| crystal | symmetry | system | theory | remark | result |
|---|---|---|---|---|---|
| Na2Mg5HfTa4Ru4 | P4mm | - | DFT (r2SCAN) | - | formation energy -0.26 eV per atom |
| CaAlB3O7 | Cmme | (201) surface | DFT (r2SCAN) | - | surface energy 1.05 J/m² |
| Cl2 I1 Y1 | Cmcm | - | r2SCAN+rVV10 | - | modulus of rigidity 15 GPa; elastic modulus 38 GPa |
| C4 Hf1 N1 Nb1 Ta1 Ti2 | Cm | - | DFT (r2SCAN) | - | net spin moment 0.00 μB/atom |
| O7 Tl2 W2 (0 1 0) surface | P21/c | - | DFT (r2SCAN) | - | ΔE_ads of H2O -0.64 eV |
| FeNi3 | Pmmn | - | DFT (r2SCAN) | 44% if the elements aren't told apart | fractional area of the dominant set of symmetry-equivalent faces on the Wulff polyhedron 30 % |
| As3 Sc7 Se1 | P4/nmm | - | DFT (r2SCAN) | - | formation energy -1.22 eV per atom |
| C32 Eu1 N32 Ni8 Zn7 | I-42m | - | HSEsol | - | formation energy 0.15 eV per atom |